DFT results

uncovered (0001) face of cobalt, surface Co atom (bonded to 9 Co, and to Si of the adsorbate; level with the adsorbate-free surface's top heavy atom) beside the adsorbed product of the step SiH3(NiPr2) → SiH3* + NiPr2*, areal coverage of 1.19 per square nanometer by r²SCAN ΔSCF on r²SCAN+rVV10 geometries (remark: its lab check passed, but had no case like this; the product may have lower forms; about the mean of a spin-split line) => binding energy offset of the cobalt 2p3/2 photoemission peak from the substrate's own peak -0.02 eV, initial-state contribution to the Co 2p3/2 core-level shift relative to the substrate peak -0.12 eV, final-state (screening) contribution to the Co 2p3/2 binding energy shift from the substrate line 0.10 eV